Computed values

Formula & Theory & Remark & Segregation energy (from the like site 5.7 Å deep, negative if this site is favored) [eV] \\
\hline
Al-terminated NiAl(100) with one Al atom in the surface plane replaced by Nb & RPBE on rescaled rev-vdW-DF2 geometries & the same calculation in rev-vdW-DF2 missed its lab check on pure metals & -0.41 \\